Simulation summary

Within mBEEF, Rb2Li2Cd2Se3S (C2) (remark: doubtful: it includes the strain energy of another functional's geometry) is found to have a formation energy of -1.2 eV/atom.
Sr2CaAl3 (P4/mmm, No. 123) was studied in PBEsol (remark: without LO-TO splitting), where its highest zone-center phonon equals 229 cm-1.
Within PBEsol, CsLiSeO4 (F-43m, No. 216) is found to have a lowest optical phonon at the zone centre (negative if imaginary) of -83.95 cm⁻¹, a mean electronic relative permittivity of 2.441, a long-wavelength refractive index (mean over directions) of 1.562 and a birefringence (extraordinary less ordinary index) of 0.000.
Within PBEsol, Ru4PtNi (Cmmm, No. 65) is found to have a lowest optical phonon at the zone centre (negative if imaginary) of 127.2 cm⁻¹.
Within r2SCAN, Pt (Fm-3m) is found to have a lattice constant a of 3.940 Å, a density of 21.18 g/cm³, a mean distance to the nearest neighbour of 2.786 Å and a shortest distance from Pt to another atom of 2.786 Å. In experiments on Pt (Fm-3m), a = 3.923 Å (fcc, 298 K, X-ray diffraction) and the density is 21.45 g/cm³ (native platinum).
Within PBEsol+D3(BJ), NaLi2Se9 (Imm2, No. 44) (remark: doubtful: it includes the strain energy of another functional's geometry) is found to have a formation energy of -0.3 eV/atom.
Within OFR2, Sn3Se2I2 (C2/m, No. 12) is found to have a volume of 34 Å³/atom.
SnSi2 (I-4m2, No. 119) (6 GPa) was studied in GFN1-xTB (tight binding), where its volume equals 23 Å³/atom.
ZrPd (P4/nmm) was studied in r2SCAN, where its volume equals 19 Å³/atom.
Ca4AlGa3O10 (Fmm2) was studied in TASK, where its calculated smallest direct gap equals 4.532 eV.
Within r2SCAN, Sr2Al2O5 (C2/m, No. 12) is found to have an electron effective mass of 0.39 m_e.
Within MS2, rock-salt HfC (Fm-3m) is found to have a density of states within about 0.4 eV of the Fermi level of 0.134 states/eV per atom.
Within PET-MAD-S 1.6 (machine-learned potential), ordered PbS0.2Se0.2Te0.6 (R3m, No. 160) is found to have a bulk modulus of 43 GPa.
tetragonal SiS2 (I-42d) (-1.6% biaxial strain in the (100) plane) was studied in PBEsol+D3(BJ), where its calculated band gap equals 2.9 eV.
Within HSE06, ScKTe2 (P-3m1) is found to have a calculated smallest direct gap of 2.064 eV.
YCd2SbO6 (R3, No. 146) ([0001]–[11-20] shear strain: +1.5%) was studied in PBEsol (remark: without LO-TO splitting), where its highest zone-center phonon equals 688 cm-1.
ordered In0.4Ga0.2Al0.4N (R3m, No. 160) (uniaxial ε_[1-100] = +2%, ε_⊥ = 0) was studied in r2SCAN, where its energy relative to the unstrained cell equals 4.634 meV/atom and its uniaxial stress, positive in tension equals 5.812 GPa.
Within HSE06, TiNiGe (P-6m2, No. 187) (lattice parameters set to TiIrGe values) (remark: without LO-TO splitting) is found to have a highest zone-center phonon of 234 cm-1.
Within r²SCAN+rVV10, NiSnSb (Pmn21) is found to have a density of states within about 0.2 eV of the Fermi level of 0.275 states/eV per atom.
Within HSE06, TiV2Ru (F-43m, No. 216) (3 GPa) is found to have a calculated band gap of 0.0 eV.
Within HSE06, ordered Hf0.5Zr0.5V5 (C2/m, No. 12) (biaxially strained by +1.6% in the (001) plane) (remark: doubtful) is found to have an energy relative to the unstrained cell of 5.033 meV/atom.
PtBr2ClI (C2/m, No. 12) was studied in rVV10, where its formation energy equals -0.6 eV/atom.
Within r2SCAN, AgLiZnTe2 (P3m1, No. 156) is found to have a hole mass (harmonic mean over directions) of 0.336 m_e.
HfB (P21/m) was studied in BEEF-vdW, where its volume equals 13 Å³/atom.